Simulation summary

Within RPBE, In4 Pt4 Y1(0001) (space group P63/mmc) is found to have an adsorption energy of atomic hydrogen at the GGA-RPBE level of -0.01 eV, an energy of adsorption of CO (GGA-RPBE) of -0.607 eV and a RPBE-calculated ΔE_ads(H) − ΔE_ads(CO) of 0.60 eV. Mg1 O12 Sc2 Zr4 (space group P-1) was studied in r2SCAN, where its rigidity modulus equals 81 GPa and its tensile modulus equals 212 GPa. Br4 Nb1 Rb1 S1 (space group P4/n) was studied in r2SCAN, where its density equals 3.43 g/cc, its E_compound − E_competing phases equals 58 meV atom⁻¹ and its E_coh equals 3.50 eV atom⁻¹. Within r2SCANh, CaMg7Hg8O16 (space group C2/m) is found to have a formation energy per atom of -1.70 eV atom⁻¹. Within r2SCAN+rVV10, Pt1 Se16 W7 (space group P1) is found to have a mean atomic volume of 21.1 Å^3/atom. Within r2SCAN+rVV10, Co2 Ir1(0 1 0) (space group Cmcm) is found to have an electron work function of 4.96 eV. Within r2SCAN+U+rVV10, Ag1 I3 V1 (space group R-3) is found to have a density of 5.61 g/cc and an E_compound − E_competing phases of 24 meV atom⁻¹. Within r2SCAN, Ag1 As24 Co23 Rh24 (space group Pm) is found to have a bulk modulus of 197 GPa. As3 Mg2 P1 Si2 (space group C2) was studied in r2SCAN, where its formation energy per atom equals -0.45 eV atom⁻¹. Within r2SCAN+D4, B1 Tb1(0001) (space group R-3m) is found to have a surface energy γ of 0.94 J/m². Bi2 Sn1 Te4 (space group R-3m) was studied in r2SCAN, where its r2SCAN high-frequency relative permittivity equals 30.34. Ba5 Bi2 Pb1 (space group Cmcm) was studied in r2SCAN, where its formation energy per atom equals -1.01 eV atom⁻¹.